Simulation summary

| Crystal | System | Theory | Remark | Ionisation energy (from the bulk band edge, mean of both faces) [eV] |
|---|---|---|---|---|
| a free-standing (100) film of 6 cation layers cut from monoclinic (P21/c) HfO2 | with 1 HCl taken up on each face per 27 Å² cell | HSE06 on r²SCAN+rVV10 geometries | this method missed its lab check; sensitive to the arrangement of H; the k-mesh can miss a band edge | 9.50 |